DFT results

We ran PBEsol on HSE06 geometries on Hf on Ga's site next to Mg on Ga's site in β-Ga2O3 (space group C2/m) (charge +1, spin 1/2, on the Ga site with 6 O at a mean 2.00 Å and the Ga site with 6 O at a mean 2.00 Å, about C1 symmetry, nucleus: Ga with 6 O at 1.93 to 2.09 Å, 2.09 Å from the atom with the most spin) (remark: the isotropic part lacks core polarization) and found that its Fermi contact term for ⁶⁹Ga is -40.0 MHz and its dipolar hyperfine coupling T(⁶⁹Ga) (A∥ = A_iso + 2T) is -0.39 MHz.
We ran DD-PBE0 on HSE06 geometries on the N-Sc pair (N_i–Sc_Ga) in wurtzite gallium(III) nitride (charge 0, spin 1/2, about C1 symmetry, nucleus: Ga with 4 N at 1.91 to 1.96 Å, 4.39 Å from the atom with the most spin) (remark: the isotropic part lacks core polarization) and found that its Fermi contact term for ⁶⁹Ga is 12.1 MHz and its dipolar hyperfine coupling T(⁶⁹Ga) (A∥ = A_iso + 2T) is 1.51 MHz.
When W in an interstitial position (W_i) in ZB gallium(III) arsenide (charge +2, spin 1, about C3v symmetry, nucleus: Ga with 4 As at 2.44 to 2.48 Å, 4.72 Å from the atom with the most spin, mean of 6 alike) is calculated with DFT-HSE06 (remark: the isotropic part lacks core polarization), the Fermi contact term for ⁶⁹Ga is 7.20 MHz and the dipolar hyperfine coupling T(⁶⁹Ga) (A∥ = A_iso + 2T) is 0.76 MHz.
When the S-N pair (S_P–N_P) in zinc-blende gallium(III) phosphide (space group F-43m, #216) (charge 0, spin 1/2, about Cs symmetry, nucleus: Ga with 3 P at 2.34 to 2.35 Å and 1 S at 2.40 Å, 4.31 Å from the atom with the most spin) is calculated with DFT-HSE06 (remark: this charge is never the stable one; the isotropic part lacks core polarization), the Fermi contact term for ⁶⁹Ga is 196 MHz and the dipolar hyperfine coupling T(⁶⁹Ga) (A∥ = A_iso + 2T) is 7.86 MHz.